Sm2O2Te (I4/mmm) was studied in hybrid DFT (HSE06), where its electronic permittivity equals 6.11, its refractive index equals 2.47, its birefringence equals 0.272, its reflectance below the gap equals 0.180 and its electronic polarisability equals 15.4 Å³ per formula unit.